First-principles data

[r2SCAN meta-GGA] Zn3BeS4 (No. 160): average on-site force constant of Zn = 124 N/m, average on-site force constant of Be = 99 N/m, average on-site force constant of S = 166 N/m